Simulation summary

r²SCAN+rVV10 run on Rb2La2PaSe6 (space group C2/m) finished: field gradient Vzz (Rb) = -3.49 ×10²¹ V/m², field gradient's asymmetry (Rb) = 0.15, quadrupole coupling size (Rb) = 11.3 MHz, highest NQR line (Rb) = 5.65 MHz, field gradient Vzz (La) = 5.62 ×10²¹ V/m², field gradient's asymmetry (La) = 0.06